According to r²SCAN, interstitial N paired with Co substituting for Al in Al [No. 225] (separated by 3.46 Å, 2 host atoms adjacent to both, 4 Al around N, 108-site supercell) has a nearest N–Al separation of 1.84 angstrom.